Simulation summary

W2O3I4 (space group C2/m) / r2SCAN+D4 / formation energy per atom -1.16 eV atom⁻¹
SrPd3Bi2 (space group C2/m) / r²SCAN / formation energy per atom -0.55 eV atom⁻¹
layered perovskite Sr2RuO4 (space group I4/mmm) / PBEsol / formation energy per atom -2.19 eV atom⁻¹
Cd4Te2SeS (space group I-4) / r2SCAN+rVV10 / formation energy per atom -0.63 eV atom⁻¹
Zr5TiN6 (space group P6_3/mcm) / r²SCAN / formation energy per atom -1.92 eV atom⁻¹
Ni3Pt4 (space group R3) / PBEsol / formation energy per atom -0.05 eV atom⁻¹
ZrTiTe4 (space group P2/m) / r2SCAN+rVV10 / formation energy per atom -0.93 eV atom⁻¹
Ba3Nb4O13 (space group C2/c) / r²SCAN / formation energy per atom -3.01 eV atom⁻¹
Cd4Te6O13Cl6 (space group P-1) / r2SCAN+rVV10 / formation energy per atom -1.26 eV atom⁻¹
Sc3GaO6 (space group Ia-3) / HSE06 / formation energy per atom -3.25 eV atom⁻¹
Ti2WRh9 (space group R3m) / r²SCAN / formation energy per atom -0.55 eV atom⁻¹
GeO (space group P212121) / r²SCAN / formation energy per atom -1.17 eV atom⁻¹; vs experimental value: GeO (phase not stated): formation enthalpy -62.6 kcal/mol (298.15 K, brown form)